Calculated properties

compound  case  method  remark  result
Si vacancy with added 2 H near the interface of SiO2 on Si(001) (model 3)  3.4 Å into the Si from interface 1  HSE06  one site in one model; a nearby site is lower; a lower state of another sort isn't counted; includes a wider rearrangement of the stack; not checked against measurements  passivation reaction energy (negative if exothermic) exchanging atoms with H2 molecules (Fermi level at mid-gap of Si) -1.28 eV
Si_Zn-H complex near the a-Al2O3/a-InGaZn4O7 interface  2.6 Å into the amorphous InGaZn4O7 from interface 1  HSE06  one site in one model; includes a wider rearrangement of the stack; not checked against measurements  passivation reaction energy (negative if exothermic) exchanging atoms with H2 molecules (Fermi level at mid-gap of amorphous InGaZn4O7) -1.17 eV
V_O with added H near the a-HfO2/a-In3GaZn2O8 interface  0.5 Å into the amorphous In3GaZn2O8 from interface 2  HISS  one site in one model; the defect moves or rebonds away from this site; a lower structure may be missing; the passivant doesn't stay bonded at the defect; includes a wider rearrangement of the stack; not checked against measurements  passivation reaction energy (negative if exothermic) exchanging atoms with H2 molecules (Fermi level at mid-gap of amorphous In3GaZn2O8) -1.40 eV
N replacing O, with added H, close to the interface of the a-SiO2/a-InGaZnO4 heterostructure, model no. 2  1.5 Å into the amorphous InGaZnO4 from interface 1  HISS  one site in one model; the passivant doesn't stay bonded at the defect; a nearby site is lower; a lower state of another sort isn't counted; includes a wider rearrangement of the stack; an unsure charge correction; its depth differs with its charge; not checked against measurements  passivation reaction energy (negative if exothermic) exchanging atoms with H2 molecules (Fermi level at mid-gap of amorphous InGaZnO4) -2.60 eV
Sn on In's site with added H near the interface of amorphous Al2O3 on bixbyite In2O3(001)  6.6 Å into the bixbyite In2O3 from interface 1  HISS  one site in one model; not checked against measurements  passivation reaction energy (negative if exothermic) exchanging atoms with H2 molecules (Fermi level at mid-gap of bixbyite In2O3) -1.20 eV
an O vacancy with added 2 H near the interface of amorphous Al2O3 on amorphous InGaZnO4  1.2 Å into the amorphous Al2O3 from interface 1  r²SCAN  one site in one model; includes a wider rearrangement of the stack; a lower structure may be missing; the passivant doesn't stay bonded at the defect; an unsure charge correction; not checked against measurements  passivation reaction energy (negative if exothermic) exchanging atoms with H2 molecules (Fermi level at mid-gap of amorphous InGaZnO4) -1.87 eV
a Ga vacancy with added 2 H near the interface of amorphous Al2O3 on amorphous InGa3Zn2O8  2.2 Å into the amorphous InGa3Zn2O8 from interface 1  HISS  one site in one model; includes a wider rearrangement of the stack; not checked against measurements  passivation reaction energy (negative if exothermic) exchanging atoms with H2 molecules (Fermi level at mid-gap of amorphous InGa3Zn2O8) -4.36 eV
a Si dangling bond (backed by two Si and one O) with added H near the interface of HfO2/SiO2 on Si(001) (model 2)  0.6 Å into the Si from interface 1, the upper (001) face of Si against SiO2  HSE06  one site in one model; a lower structure may be missing; this method missed its lab check  passivation reaction energy (negative if exothermic) exchanging atoms with H2 molecules (Fermi level at mid-gap of Si) -1.38 eV
Si dangling bond (backed by three O) with added H near the interface of SiO2 on Si0.75Ge0.25(110) strained to Si  4.3 Å into the amorphous SiO2 from interface 2  HSE06  one site in one model; a lower structure may be missing; this method missed its lab check  passivation reaction energy (negative if exothermic) exchanging atoms with H2 molecules (Fermi level at mid-gap of Si0.75Ge0.25) -1.86 eV
N dangling bond (backed by two Si and one Ga) with added H near the interface of Si3N4 on the polar faces of GaN  1.4 Å into the amorphous Si3N4 from interface 1, the Ga face, (0001), of GaN against Si3N4  HISS  one site in one model; a lower structure may be missing; not checked against measurements  passivation reaction energy (negative if exothermic) exchanging atoms with H2 molecules (Fermi level at mid-gap of GaN) -1.75 eV
Si dangling bond (backed by two N and one O) with added H near the interface of Si4O5N2 on Si(001)  1.9 Å into the amorphous Si4O5N2 from interface 1  r²SCAN  one site in one model; a lower structure may be missing; not checked against measurements  passivation reaction energy (negative if exothermic) exchanging atoms with H2 molecules (Fermi level at mid-gap of Si) -1.46 eV
Sn_In-H complex near the a-Al2O3/a-In3GaZn2O8 interface  2.4 Å into the amorphous In3GaZn2O8 from interface 1  HISS  one site in one model; not checked against measurements  passivation reaction energy (negative if exothermic) exchanging atoms with H2 molecules (Fermi level at mid-gap of amorphous In3GaZn2O8) -1.95 eV
V_O with added H near the a-HfO2/a-In2O3 interface  1.3 Å into the amorphous In2O3 from interface 1  HSE06  one site in one model; a nearby site is lower; a lower state of another sort isn't counted; a lower structure may be missing; the passivant doesn't stay bonded at the defect; its depth differs with its charge; not checked against measurements  passivation reaction energy (negative if exothermic) exchanging atoms with H2 molecules (Fermi level at mid-gap of amorphous In2O3) -2.06 eV
Si dangling bond (back-bonded to one Ge, one O and one Si) with added H near the interface between HfO2/SiO2 and Si0.75Ge0.25(001) strained to the Si lattice  0.6 Å into the Si0.75Ge0.25 from interface 1, the upper (001) face of Si0.75Ge0.25 against SiO2  r²SCAN  one site in one model; a lower structure may be missing; the same calculation in HSE06 missed its lab check  passivation reaction energy (negative if exothermic) exchanging atoms with H2 molecules (Fermi level at mid-gap of Si0.75Ge0.25) -1.21 eV
an O vacancy with added 2 H near the interface of amorphous HfO2 on amorphous InGaZnO4  0.0 Å into the amorphous HfO2 from interface 1  HISS  one site in one model; includes a wider rearrangement of the stack; a lower structure may be missing; the passivant doesn't stay bonded at the defect; its depth differs with its charge; not checked against measurements  passivation reaction energy (negative if exothermic) exchanging atoms with H2 molecules (Fermi level at mid-gap of amorphous InGaZnO4) -4.00 eV
O vacancy with 2 added H atoms near the amorphous HfO2/amorphous InGa3Zn2O8 interface  0.2 Å into the amorphous HfO2 from interface 1  r²SCAN  one site in one model; includes a wider rearrangement of the stack; a lower structure may be missing; the passivant doesn't stay bonded at the defect; not checked against measurements  passivation reaction energy (negative if exothermic) exchanging atoms with H2 molecules (Fermi level at mid-gap of amorphous InGa3Zn2O8) -2.88 eV
undercoordinated C site (three Si neighbors, one dangling bond) to which H has been added near the boundary between SiO2 and the polar planes of 4H-SiC (model 2)  0.9 Å into the 4H-SiC from interface 2, the C face, (000-1), of 4H-SiC against SiO2  r²SCAN  one site in one model; a lower structure may be missing; the same calculation in HSE06 missed its lab check  passivation reaction energy (negative if exothermic) exchanging atoms with H2 molecules (Fermi level at mid-gap of 4H-SiC) -2.06 eV
V_O with 2 added H near the m-HfO2(001)/a-SiO2 interface  1.5 Å into the monoclinic HfO2 from interface 1  HISS  one site in one model; not checked against measurements  passivation reaction energy (negative if exothermic) exchanging atoms with H2 molecules (Fermi level at mid-gap of monoclinic HfO2) -1.80 eV
an N dangling bond (backed by three Ga) with added H near the interface of Al2O3 on GaN(0001)  1.2 Å into the GaN from interface 2, the N face, (000-1), of GaN against Al2O3  HISS  one site in one model; a lower structure may be missing; not checked against measurements  passivation reaction energy (negative if exothermic) exchanging atoms with H2 molecules (Fermi level at mid-gap of GaN) -2.25 eV
V_O with added H near the a-HfO2/a-InGaZn4O7 interface  5.4 Å into the amorphous HfO2 from interface 1  HISS  one site in one model; the defect moves or rebonds away from this site; a lower structure may be missing; the passivant doesn't stay bonded at the defect; not checked against measurements  passivation reaction energy (negative if exothermic) exchanging atoms with H2 molecules (Fermi level at mid-gap of amorphous InGaZn4O7) -2.63 eV
hydrogen–nitrogen-vacancy complex in the vicinity of the Si(001)–Si3N4 interface  0.1 Å into the Si from interface 1  HSE06  one site in one model; includes a wider rearrangement of the stack; not checked against measurements  passivation reaction energy (negative if exothermic) exchanging atoms with H2 molecules (Fermi level at mid-gap of Si) -1.17 eV
H added to a threefold-coordinated Si atom (bonded to three C) near the 4H-SiC(0001)–Al2O3 interface  0.9 Å into the 4H-SiC from interface 1, the Si face, (0001), of 4H-SiC against Al2O3  r²SCAN  one site in one model; a lower structure may be missing; the same calculation in HSE06 missed its lab check  passivation reaction energy (negative if exothermic) exchanging atoms with H2 molecules (Fermi level at mid-gap of 4H-SiC) -1.43 eV
a Ge dangling bond (backed by three Ge) with added H near the interface of GeO2 on Ge(001) (model 2)  0.0 Å into the Ge from interface 2  HISS  one site in one model; a lower structure may be missing; not checked against measurements  passivation reaction energy (negative if exothermic) exchanging atoms with H2 molecules (Fermi level at mid-gap of Ge) -0.69 eV